{"formula": "Mn2GeO4", "case": "(010) slab, approximately 14 Å thick, with Mg on the outermost Mn sites", "xc": "hybrid DFT (HSE06)", "largest spin moment on one atom [μB]": 4.344}
{"formula": "Ba2SeH2", "sg": "No. 139", "xc": "DFT (PBEsol)", "bulk modulus [GPa]": 38}
{"formula": "NiPt3Fe4", "sg": "No. 123", "xc": "DFT-LDA", "net magnetic moment [μB per atom]": 1.6}
{"formula": "MoMg3N3(001) slab", "sg": "No. 63", "case": "8.9 Å thick", "xc": "DFT (PBEsol)", "density of states within about 0.2 eV of the Fermi level [states/eV per atom]": 0.265}